DFT results

monoclinic HfO2 in P2_1/c, oxygen vacancy complexed with a lanthanum atom occupying a hafnium lattice site (V_O–La_Hf), O sublattice position coordinated by 3 Hf atoms, mean separation 2.08 Å, total spin magnetization 1 μB (charge state +2), 0 μB (charge state +1)
functional: DFT-HSE06
remark: from an extrapolated curve; such values missed their lab check
Franck–Condon energy E_FC in final charge state +2, from the ground-state geometry of initial charge state +1: 1.09 eV
Huang–Rhys factor on the q = +2 potential energy surface, starting from the q = +1 structure: 37